Pt₄Au [I4/m] by LDA (VWN) → density of states within about 0.2 eV of the Fermi level 1.458 states/eV per atom